Calculated properties

PBEsol predicts that Ir self-diffusion along the Σ5 (210)[001] symmetric tilt grain boundary in fcc Ir (remark: the same calculation in r2SCAN missed its lab check) has an Em^vac along [001] for Ir of 1.36 eV, an Em^vac along [1-20] for Ir of 1.76 eV, an Ir SIA migration energy along [001] of 1.17 eV and an Ir SIA migration energy along [1-20] of 1.68 eV.

CCSD(T)//ωB97X-D3(BJ) predicts that the ligand redistribution TaF5(g) + GeH4(g) → TaHF4(g) + GeH3F(g) (remark: not checked against measurements; the saddle lies below the separated products; its basis overbinds saddles with such heavy atoms, so the barrier is probably too low) has an enthalpy of the singlet transition state relative to the separated reactants at 298 K of 95.7 kJ mol⁻¹.

PBE0-D3(BJ) on r2SCAN+rVV10 geometries gives the reaction Sr-O + H2 → Sr-H + H-O of one molecule with one Sr-O bond in amorphous SrTiO3 (at one 2.48 Å bond picked as typical, with the attacked Sr bonded to 6 O, and the leaving O to 1 Ti and 3 Sr at angles of 99°, 110° and 149° to the bond) (remark: a learned potential made the glass) a calculated Γ-point band gap of the cell before the molecule is introduced of 5.25 eV and a calculated zone-centre energy gap of the cell before the neighbouring molecule reacts of 5.24 eV.

TASK on r2SCAN geometries gives P63mc GaN containing 1.2×10²¹ cm⁻³ of Mn_Ga substitutional defects (2.78% of Ga sites) (neutral dopants in a periodic supercell, lattice constants fixed at the undoped r2SCAN values, 3m site symmetry, without SOC) (remark: not checked against measurements; the valence band edge is ill-defined) a calculated majority-channel Mn d gap-level centroid, E − E_VBM of 0.86 eV, a calculated bottom of the majority-spin manganese d band inside the band gap above the valence-band edge of 0.63 eV, a calculated upper band edge of the in-gap Mn d level (majority spin) above the VB edge of 1.12 eV, a filling of the majority-spin Mn d level in the gap of 68 % and a Mn contribution to the Mn d level within the band gap, majority-spin channel of 49 %.

RPBE at r2SCAN's lattice gives an As substitutional on Si neighboring a Mg substitutional on Si in 4H-silicon carbide (4H polytype, charge -1, C1 symmetry, local vibrational mode: the highest of 5, mostly of atoms other than the defect's Mg) (remark: the structure may be metastable in r2SCAN; may lie within the host's longitudinal optical band) a harmonic vibrational frequency of 960 1/cm.

rev-vdW-DF2 on r2SCAN+rVV10 geometries predicts that the reaction Si-F + H2S → Si-SH + HF of one molecule with one Si-F bond in FSG dielectric (SiOF) with [F] = 7 at.% (Si36F8O68) (at one 1.58 Å bond picked for a low transition state and for a low product, with the attacked Si bonded to 1 F and 3 O, and the leaving F to 1 Si) (remark: the same calculation in r2SCAN+rVV10 missed its lab check on reaction energies; the glass is a bond-switching model) has a reaction energy ΔE (from the isolated molecule and bare glass, byproduct released as gas, negative if favorable) of 0.66 eV.

ωB97M-V/C-PCM//B3LYP-D4 gives the aqueous cleavage of the Si-Si bond of Si(SiH3)2F-SiH3 (a cluster model of silicon) by NH2O⁻ (3 further explicit waters, etchant at 1 mol/L, an alternative to the lowest path found, associative path) (remark: this method missed its lab check; rough, as a constrained structure stands in for a saddle) a maximum Gibbs energy rise from the reactants or any minimum to a later transition state at 25 °C of 63.3 kJ mol⁻¹.

r²SCAN gives vacancy-mediated migration of Zn in ZrC (zirconium monocarbide) (space group #225) (replacing zirconium, with a zirconium-site vacancy as its partner) (remark: not checked against measurements; a lower path may be missing; activation energies built on it missed their lab check) a migration barrier in all three dimensions of 4.26 eV and a maximum saddle-point energy of the dopant-moving jumps, with the lowest dopant–vacancy pair as zero of 3.04 eV.

r2SCAN+rVV10 predicts that the band of the Si-O stretch of O bonded to Hf and Si (mixed with the Hf-O stretch of O bonded to Hf and Si; one mode per cell) at the reacting site after the step O-Hf(OMe)3* + H2O → O-Hf(OH)(OMe)2* + MeOH (earlier: Hf(OMe)4 monomer binds at O-H and loses OMe as MeOH) on hydroxylated α-cristobalite SiO2(101) (single silanols, 4.9 OH/nm²) (cell covering 1.6 square nanometres) (remark: the product may have lower forms) has an average length of the stretching bonds of 1.604 Å, a Cartesian harmonic force constant k coupling the two atoms along their bond of 27.2 eV/Å² and a relative contribution of the named vibration to the band of 55 %.

ωB97M-V/SMD//B3LYP-D4 gives the aqueous cleavage of the Si-O bond of the silicon oxynitride cluster model Si(NH2)2(OH)-OSiH3 by HF with H3PO4 (associative reaction path, 1 M etchant as a preformed complex, 3 added explicit waters) (remark: this method missed its lab check; no saddle was found, so a constrained structure stands in for it) an electronic energy of the first transition state (Si-F bond formation) relative to the separated reactants of -72.5 kJ mol⁻¹.

PBEsol ΔSCF on r2SCAN geometries predicts that a Be substitutional on Ga neighboring a missing N atom in wurtzite gallium(III) nitride (space group #186) (charge +2, atom: Ga with 3 N at 1.86 to 1.87 Å, 2.3 Å from the defect) (remark: such values missed their lab check, which had only other elements) has a Ga 2p core-level shift relative to the perfect crystal of 1.57 eV.

DLPNO-CCSD(T)/CBS//B3LYP-D4 plus ωB97M-V/SMD solvation with no outer waters and a literature proton hydration energy predicts that the proton dissociation step [Pt(C3H4N2)(H2O)3]^2+ <=> [Pt(C3H4N2)(OH)(H2O)2]^+ + H^+ in water (ligand, in any protonation state: pyrazole) (remark: the same calculation in ωB97M-V/SMD missed its lab check; the method's mean absolute error on like measurements is 4.4 log units) has a −log₁₀ Ka (T = 25 °C) of -2.1.